Computed values

r2SCAN predicts that Ti2SnC MAX phase in P63/mmc has a ρ of 6.32 g/cm^3, a formation energy with respect to competing phases of -26 meV/atom, an atomisation energy per atom of 5.86 eV per atom and a N(EF) of 0.43 per eV per atom. In experiments on Ti2SnC (P63/mmc), the density is 6.36 g/cm³.